Computed values

disilicon dinitride oxide [Cmc21], Si-site Zn, total spin moment of 1 μB in the -1 charge state and 0 μB in the -2 charge state
functional: r²SCAN + one-dimensional multiphonon theory with HSE06 coupling
remark: from an extrapolated curve; other routes probably dominate; such values missed their lab check badly, and real capture can be far faster
direct multiphonon capture cross-section at 300 K (hole capture at charge -2): 2.3e-15 cm²

monoclinic hafnium oxide, defect pair of O-site C and H at an interstitial site, 3-coordinate O site, mean O–Hf bond length 2.08 Å, spin-only moments 0 μB (charge +1) and 1 μB (charge 0)
functional: HSE06 + one-dimensional multiphonon theory
remark: it has rearranged away from the named sites; a lower electronic state was found; one charge is never the lowest (negative U); the carrier changes its orbital on the way; one vibration describes it poorly; from an extrapolated curve; other routes probably dominate; near or past the s-wave limit, so it only shows fast capture; such values missed their lab check badly, and real capture can be far faster
direct multiphonon capture cross-section at 300 K (electron capture at charge +1): 4.3e-15 cm²
direct multiphonon capture cross-section at 150 K (electron capture at charge +1): 2e-15 cm²
direct multiphonon capture cross-section at 450 K (electron capture at charge +1): 9.8e-15 cm²
direct multiphonon capture coefficient at 300 K (electron capture at charge +1): 4e-08 cm³/s
activation energy of the capture cross-section near 300 K (electron capture at charge +1): 0.05 eV

beta-Ga2O3 [C2/m], As on O's site, on the O site with 3 Ga neighbours at a mean 1.91 Å, net spin 1 μB at charge +2 and 0 μB at charge +1, in a metastable form at charge +1
functional: DD-r²SCAN + one-dimensional multiphonon theory with HSE06 coupling
remark: one charge is never the lowest (negative U); other routes probably dominate; depends on where the coupling is taken; such values missed their lab check badly, and real capture can be far faster
direct multiphonon capture cross-section at 300 K (electron capture at charge +2): 1.2e-19 cm²

4H-silicon carbide [P63mc], B at an interstitial site, total spin moment of 1 μB in the +2 charge state and 0 μB in the +1 charge state
functional: HSE06 + one-dimensional multiphonon theory
remark: other routes probably dominate; such values missed their lab check badly, and real capture can be far faster
direct multiphonon capture cross-section at 300 K (hole capture at charge +1): 1.5e-22 cm²
direct multiphonon capture cross-section at 150 K (hole capture at charge +1): 1.8e-23 cm²
direct multiphonon capture cross-section at 450 K (hole capture at charge +1): 5.7e-22 cm²
direct multiphonon capture coefficient at 300 K (hole capture at charge +1): 1.4e-15 cm³/s
activation energy of the capture cross-section near 300 K (hole capture at charge +1): 0.08 eV

diamond cubic Si [Fd-3m], As on Si's site next to C on Si's site, net spin 0 μB at charge +1 and 1 μB at charge 0
functional: DD-r²SCAN + one-dimensional multiphonon theory with HSE06 coupling
remark: the pair isn't bound at some charges; from an extrapolated curve; near or past the s-wave limit, so it only shows fast capture; such values missed their lab check badly, and real capture can be far faster
direct multiphonon capture cross-section at 300 K (electron capture at charge +1): 1.8e-13 cm²

β-silicon nitride [P63/m], defect pair of Si-site Ge and a N-site vacancy, 3-fold Si-coordinated N site, mean distance 1.73 Å, total magnetic moment 1 μB for q = 0 and 0 μB for q = -1, metastable configuration for q = -1
functional: r²SCAN + one-dimensional multiphonon theory with HSE06 coupling
remark: other routes probably dominate; such values missed their lab check badly, and real capture can be far faster
direct multiphonon capture cross-section at 300 K (hole capture at charge -1): 6.2e-18 cm²

α-quartz silica [P3221], Na at an interstitial site, total magnetic moment 1 μB for q = 0 and 0 μB for q = -1, metastable configuration at q = 0
functional: HISS + one-dimensional multiphonon theory with HSE06 coupling
remark: one charge is never the lowest (negative U); near or past the s-wave limit, so it only shows fast capture; such values missed their lab check badly, and real capture can be far faster
direct multiphonon capture cross-section at 300 K (electron capture at charge 0): 2.9e-13 cm²

cubic yttrium oxide [Ia-3], O-site vacancy, total spin moment of 0 μB in the +2 charge state and 1 μB in the +1 charge state
functional: DD-r²SCAN + one-dimensional multiphonon theory with HSE06 coupling
remark: from an extrapolated curve; other routes probably dominate; such values missed their lab check badly, and real capture can be far faster
direct multiphonon capture cross-section at 300 K (electron capture at charge +2): 1.5e-22 cm²

wurtzite gallium nitride [P63mc], defect pair of Ga-site Mn and a Ga-site vacancy, total spin moment of 5 μB in the 0 charge state and 4 μB in the -1 charge state
functional: r²SCAN + one-dimensional multiphonon theory with HSE06 coupling
remark: the spin is unsure; a lower electronic state was found; other routes probably dominate; such values missed their lab check badly, and real capture can be far faster
direct multiphonon capture cross-section at 300 K (hole capture at charge -1): 3e-16 cm²

alpha-germanium, vacancy, total spin moment of 2 μB in the -2 charge state and 1 μB in the -3 charge state
functional: DD-r²SCAN + one-dimensional multiphonon theory with HSE06 coupling
remark: the spin is unsure; from an extrapolated curve; other routes probably dominate; such values missed their lab check badly, and real capture can be far faster
direct multiphonon capture cross-section at 300 K (electron capture at charge -2): 6.1e-17 cm²

InGaZnO4 [P2/m], S on O's site, with its cations ordered, on the O site with 2 Ga + 2 Zn neighbours at a mean 2.03 Å, net spin 1 μB at charge +1 and 0 μB at charge 0, in a metastable form at charge 0
functional: DD-r²SCAN + one-dimensional multiphonon theory with HSE06 coupling
remark: one charge is never the lowest (negative U); other routes probably dominate; depends on where the coupling is taken; such values missed their lab check badly, and real capture can be far faster
direct multiphonon capture cross-section at 300 K (electron capture at charge +1): 2e-24 cm²

B4 zinc oxide, defect pair of an O-site vacancy and an O-site vacancy, total spin moment of 1 μB in the +3 charge state and 0 μB in the +2 charge state
functional: HSE06 + one-dimensional multiphonon theory
remark: one charge is never the lowest (negative U); the pair isn't bound at some charges; the repulsion is overstated; depends on where the coupling is taken; such values missed their lab check badly, and real capture can be far faster
direct multiphonon capture cross-section at 300 K (hole capture at charge +2): 2.6e-23 cm²
direct multiphonon capture cross-section at 450 K (hole capture at charge +2): 3.5e-22 cm²
direct multiphonon capture coefficient at 300 K (hole capture at charge +2): 2.3e-16 cm³/s
activation energy of the capture cross-section near 300 K (hole capture at charge +2): 0.19 eV